Within LDA, the Cu-Pt compound CuPt (space group P-6m2, hexagonal) is found to have a density of states within about 0.2 eV of the Fermi level of 0.405 states/eV per atom and a mean Fermi velocity of 7.739 10⁵ m/s.

CaCu5-type YCu5 (space group P6/mmm) was studied in GGA-PBEsol, where its density of states within about 0.2 eV of the Fermi level equals 0.524 states/eV per atom, its shear modulus (Hill average) equals 50.67 GPa, its Young's modulus (Hill average) equals 134.1 GPa, its elastic constant C11 equals 185.5 GPa, its elastic constant C12 equals 89.63 GPa and its elastic constant C13 equals 92.86 GPa.

Ge2O (space group P-3m1) was studied in GGA-PBE, where its density of states within about 0.2 eV of the Fermi level equals 0.358 states/eV per atom and its mean Fermi velocity equals 9.753 10⁵ m/s.

hexagonal WC (space group P-6m2) was studied in r²SCAN, where its density of states within about 0.2 eV of the Fermi level equals 0.131 states/eV per atom, its Drude plasma energy (mean over directions) equals 3.121 eV, its Drude plasma energy (in the basal plane) equals 3.148 eV, its Drude plasma energy (along c) equals 3.068 eV, its resistivity times mean free path, ρλ (mean over directions) equals 28.31 10⁻¹⁶ Ω m² and its resistivity times mean free path, ρλ (in the basal plane) equals 26.76 10⁻¹⁶ Ω m².

fluorite-type platinum dialuminide (at 4.5 GPa) was studied in r²SCAN, where its density of states within about 0.2 eV of the Fermi level equals 0.368 states/eV per atom, its mean Fermi velocity equals 10.46 10⁵ m/s, its Drude plasma energy (mean over directions) equals 8.264 eV and its resistivity times mean free path, ρλ (mean over directions) equals 8.058 10⁻¹⁶ Ω m².

Within LDA, the strontium rhodium phosphide SrRh2P2 (space group I4/mmm, tetragonal) is found to have a density of states within about 0.2 eV of the Fermi level of 0.573 states/eV per atom.

Within GGA-PBEsol, Mo2CGe (space group P63/mmc) is found to have a density of states within about 0.2 eV of the Fermi level of 0.556 states/eV per atom.

the Ag-Sn compound AgSn3 (space group P-6m2, hexagonal) was studied in optB88-vdW, where its density of states within about 0.2 eV of the Fermi level equals 0.482 states/eV per atom.